Calculated properties

formula & symmetry & functional & result & measured \\
\hline
orthorhombic O$_{6}$PuRbSb & #74 & DFT-r2SCAN & ⟨V$_{Bader}$⟩(Rb) 30.4 Å^3; ⟨V$_{Bader}$⟩(Pu) 13.8 Å^3; ⟨V$_{Bader}$⟩(Sb) 8.9 Å^3; ⟨V$_{Bader}$⟩(O) 16.0 Å^3 & - \\
triclinic Cl$_{5}$Cs$_{3}$Ni & #2 & DFT-HSE06 & computed band gap 3.83 eV & - \\
monoclinic Ag$_{3}$F$_{8}$ & #14 & DFT-r2SCAN & electron density-of-states effective mass 9.8 mₑ; effective density of states in the conduction band at room temperature 7.7e+20 cm^-3; energy offset of the next same-spin conduction band 0.00 eV; effective mass (holes) 22 mₑ; effective hole mass for density of states calculations 15 mₑ; effective density of states in the valence band at room temperature 1.4e+21 cm^-3 & - \\
monoclinic I$_{5}$Nb & #14 & r2SCAN+rVV10 & formation energy relative to the convex hull 13 meV atom⁻¹; energy of cohesion 2.85 eV per atom; crystallographic density D$_{x}$ 5.32 g/cm³; ΔE$_{f}$ with SOC -0.506 eV per atom & density = 5.11 g/cm³ (monoclinic); I5Nb (phase not stated): formation enthalpy = -268.6 kJ/mol (298 K) \\